DFT results

## adsorbate-free wurtzite-type ZnO(101̄0), surface Zn atom (bonded to 3 O, and to Cl of the adsorbate; level with the adsorbate-free surface's top heavy atom; one of 4 alike) beside the adsorbed product of the step HfCl4 → HfCl3* + Cl*, coverage 0.75 per nm²
HSE06 ΔSCF on r2SCAN+rVV10 geometries results
remark: its lab check passed, but had no case like this; its calibration, in a metal, may not carry over; the product may have lower forms
core-level Zn 2p3/2 binding energy (from the vacuum level of the adsorbate-free surface, calibrated to one measured line): 1026.58 eV

## bare amorphous InGaZnO4, surface Zn atom (bonded to 4 O; 1.7 Å below the adsorbate-free surface's top heavy atom) beside reacted ZnEt2 (split into C2H5Zn (on O) and C2H5 (on In)), coverage 0.86 per nm²
PBEsol ΔSCF on r2SCAN+rVV10 geometries results
remark: its lab check passed, but had no case like this; one small patch, and a learned potential made the glass; its calibration, in a metal, may not carry over; other products may be lower
core-level Zn 2p3/2 binding energy (from the vacuum level of the adsorbate-free surface, calibrated to one measured line): 1027.40 eV